With r²SCAN with spin–orbit coupling, we obtain for CdAg₂SiTe₂Se₂ in #42 (remark: The undoped crystal's own electrons and holes change the coefficient by 10 μV/K or more up to 10¹⁸ per cm³ at 600 K and up to 10¹⁹ at 900 K, and the second set's often at heavier doping and lower temperature too. Those values, of which some even have their sign reversed, hang on the gap, and on giving electrons and holes the same relaxation time. r2SCAN usually makes a gap too narrow. HSE06 gives these bands a gap of 0.91 eV) a Seebeck tensor component S_aa at 300 K without doping of -205 μV/K, a Seebeck tensor component S_aa at 600 K without doping of -51 μV/K, a Seebeck tensor component S_aa at 900 K without doping of -13 μV/K, a Seebeck tensor component S_bb at 300 K without doping of -639 μV/K, a Seebeck tensor component S_bb at 600 K without doping of -355 μV/K and a Seebeck tensor component S_bb at 900 K without doping of -264 μV/K.
Calculations on PdNiSi in #189 with r2SCAN meta-GGA yield a resistivity at 300 K with current parallel to a of 19 μΩ cm and a c-axis resistivity at 300 K of 16 μΩ cm.